Simulation summary

HSE06 hybrid DFT run on rutile SnO2 (space group P42/mnm), vacancy of O next to a vacancy of Sn (remark: the host may rearrange around v_O–v_Sn(+1); v_O–v_Sn can rearrange into a lower defect; the host may rearrange around v_Sn(-1); v_Sn can rearrange into a lower defect) finished: binding energy (positive if they attract) (v_O(+2) + v_Sn(-1) → v_O–v_Sn(+1)) = 3.04 eV
r2SCAN meta-GGA run on LaY2Ni9 intermetallic (space group R-3m, No. 166), (10-11) facet, top layer a half layer of La, then Ni finished: outer atoms move out from slab middle (La) = -0.20 Å
r2SCAN+rVV10 run on Ta2CTe2 (space group R-3m, No. 166) finished: layer work function = 4.38 eV, layer thickness between outermost nuclei = 6.20 Å, layer strain when freed = 0.0 %, layer spacing in the crystal = 9.93 Å, shortest contact between layers = 4.22 Å
HSE06 hybrid DFT run on (Bi0.25Sb0.75)2S3 (space group Pnma, No. 62), random substitutional alloy finished: gaps to the conduction edge at other points (near k = (0, 0.26, 0)) = 2.10 eV, gaps to the conduction edge at other points (near k = (0.33, 0, 0)) = 2.22 eV